Q: What does r2SCAN+rVV10 give for CsK₂Ag₃P₂ [R3̄m]?
A: The electron mass (in the ab plane) is 0.25 m_e and the electron mass (along c) is 0.50 m_e.